formula, space group, theory, correction by AFQMC to the cohesive energy [eV per atom]
barium antimonate, P-31m, AFQMC on cohesion (against r2SCAN), -0.04
Ba3In2O5F2, I4/mmm, AFQMC on cohesion (against r2SCAN), -0.07
strontium disulfide, I4/mcm, AFQMC on cohesion (against r2SCAN+rVV10), -0.11
AgGa2AsSe2, I-4m2, AFQMC on cohesion (against r2SCAN+rVV10), -0.11